Calculated properties

## beta-SiC, nearest-neighbor V_C–V_C pair, 3C polytype, charge +1, spin 1/2, about Cs symmetry, nucleus: Si with 4 C at 1.88 to 1.90 Å, 3.06 Å from the atom with the most spin, mean of 2 alike
r²SCAN on HSE06 geometries results
net spin on the atom (in its Voronoi cell): 0.007 electrons

## Si, nearest-neighbor Ge_Si–Fe_i pair, charge +1, spin 3/2, about Cs symmetry, nucleus: Si with 4 Si at 2.33 to 2.35 Å, 4.8 Å from the atom with the most spin
DD-PBE0 on HSE06 geometries results
net spin on the atom (in its Voronoi cell): 0.029 electrons

## monoclinic HfO2 [P21/c], Mg on Hf's site, charge -1, spin 1/2, about C1 symmetry, nucleus: O with 3 Hf at 2.04 to 2.18 Å, 2.71 Å from the atom with the most spin
r²SCAN on HSE06 geometries results
remark: this charge is never the stable one
net spin on the atom (in its Voronoi cell): 0.060 electrons

## beta-Si3N4, As_N, charge -3, spin 1/2, on the N site with 3 Si at a mean 1.74 Å, about C1 symmetry, nucleus: Si with 3 N at 1.78 to 1.84 Å and 1 As at 2.33 Å, 2.33 Å from the atom with the most spin
HSE06 hybrid DFT results
remark: this charge is never the stable one
net spin on the atom (in its Voronoi cell): 0.167 electrons
net s spin on the atom (in its PAW sphere): 0.026 electrons
net p spin on the atom (in its PAW sphere): 0.041 electrons
net d spin on the atom (in its PAW sphere): 0.017 electrons